Calculated properties

According to HSE06 on r²SCAN geometries, an O atom (bonded to 1 In and 2 Ga; 3.62 Å from the defect) at an O vacancy holding one H (charge -1; as H on metal; the missing O was bonded to 3 In and 1 Zn; nearest metals Zn at 1.6 Å, In at 2.0 Å, In at 2.3 Å, In at 2.5 Å and Ga at 3.6 Å) in InGaZnO<sub>4</sub> in the amorphous phase (remark: such values missed their lab check; a learned potential made the glass; metals trap two of the electrons, and in HSE06 such forms are almost never as stable as charge +1) has a quadrupole coupling C_Q of ¹⁷O of 5.84 MHz.

According to LAK on r²SCAN geometries, an O atom (bonded to 2 In and 2 Zn at 1.98 to 2.22 Å) in amorphous oxide with a metal composition of In:Ga:Zn = 4:2:3 (defect-free quenched configuration #2) (remark: such values missed their lab check; a learned potential made the glass) has a quadrupole coupling C_Q of ¹⁷O of 1.33 MHz.

According to HSE06 on r²SCAN geometries, an O atom (bonded to 3 In and 1 Zn at 1.90 to 2.38 Å) in amorphous In-Zn mixed oxide with a molar In-to-Zn ratio of 1:1 (defect-free quenched configuration #1) (remark: such values missed their lab check; a learned potential made the glass) has a quadrupole coupling C_Q of ¹⁷O of 2.42 MHz.

According to HSE06 on r²SCAN geometries, an O atom (bonded to 4 In; 3.23 Å from the defect) at interstitial H (charge -1; as a hydroxyl; nearest metals Zn at 2.6 Å, In at 2.7 Å, In at 2.8 Å, Zn at 2.9 Å and In at 3.1 Å) in amorphous In-Zn mixed oxide with a molar In-to-Zn ratio of 2:1 (remark: such values missed their lab check; a learned potential made the glass; it may ionize in a larger cell; metals trap two of the electrons, and in HSE06 such forms are almost never as stable as charge +1) has a quadrupole coupling C_Q of ¹⁷O of -1.23 MHz.

At the LAK on r²SCAN geometries level, an O atom (bonded to 1 In and 3 Ga at 1.95 to 2.26 Å) in amorphous oxide with a metal composition of In:Ga:Zn = 3:1:2 (defect-free quenched configuration #2) (remark: such values missed their lab check; a learned potential made the glass) shows a quadrupole coupling C_Q of ¹⁷O of 1.61 MHz.